When Li_Al–Si_Al in AlN (in its lowest form at each charge) is calculated with r²SCAN (remark: not checked against measurements), the acceptor ionization energy (0/-1) is 0.91 eV, the dε(0/-1)/dP, referenced to the VBM is 0 meV/GPa and the pressure coefficient of the energy separation from the (0/-1) level up to the CBM is 42 meV/GPa.